Calculated properties

When YTa3Al8 [R3m] is calculated with MACE-MPA-0 (machine-learned potential), the K0 is 156 GPa.
When Cu2SnO2 [C2/c] is calculated with PBEsol, the K0 is 71 GPa.
We ran MACE-MPA-0 (machine-learned potential) on MgCuGa [I4mm] (remark: doubtful: it relaxed to a cell whose proportions differ from the given one's by over 8%) and found that its K0 is 59 GPa.
When YTiPt [P4/nmm] is calculated with PET-OMat-S (machine-learned potential), the K0 is 98 GPa.
We ran HSE06+D3(BJ) on Ti3S5Se [R3] and found that its K0 is 50 GPa.
When SrLaAu2P2 [P-3m1] is calculated with PET-OMAD-S (machine-learned potential), the K0 is 78 GPa.
We ran HISS on Rb4Au2HCl [P2/m] and found that its K0 is 11 GPa.
When MgSnP2O8 [C2/m] is calculated with PBEsol, the K0 is 83 GPa.
We ran PBEsol on Mg2PtCu [P4/mmm] and found that its K0 is 104 GPa.
We ran PBEsol on Sr2Ni3AuZn4 [Amm2] and found that its K0 is 82 GPa.
When MgSnF6 (magnesium hexafluorostannate) [Fm-3m] is calculated with PET-MAD-S 1.6 (machine-learned potential), the K0 is 81 GPa.
When Nb4MoC2N3 [P-6m2] is calculated with MACE-MPA-0 (machine-learned potential), the K0 is 389 GPa.
We ran PET-MAD-S 1.6 (machine-learned potential) on PbCd2SSe2 [P-3m1] and found that its K0 is 63 GPa.
When Ta2Ti2GeSi [P4mm] is calculated with PET-OMat-S (machine-learned potential), the K0 is 164 GPa.
We ran PET-MAD-S 1.6+D3(BJ) (machine-learned potential) on CsRb2MgBr5 [Immm] and found that its K0 is 17 GPa.
We ran LDA on NbNi [P4/mmm] and found that its K0 is 225 GPa.
We ran PBEsol on Hf2RuPd [P4/mmm] and found that its K0 is 186 GPa.
When Sn5Ge4Si3 [P3m1] is calculated with PET-MAD-S 1.6 (machine-learned potential), the K0 is 56 GPa.
When Cd2HgZnTe4 [P-4m2] is calculated with PET-MAD-S 1.6 (machine-learned potential), the K0 is 40 GPa.
We ran LDA on BaRaZrSnO6 [F-43m] and found that its K0 is 170 GPa.
We ran PET-OMAD-S (machine-learned potential) on WTi2Si6 [C222] and found that its K0 is 162 GPa.
We ran r2SCAN+D3(BJ) on GdHBr2 [P63/mmc] and found that its K0 is 28 GPa.
When In5N3P2 [R-3m] is calculated with r²SCAN, the K0 is 127 GPa.
We ran PBEsol on MgB [R-3m] and found that its K0 is 94 GPa.